sulvanite copper tantalum telluride was studied in r²SCAN, where its electron effective mass m* equals 1.06 m_0.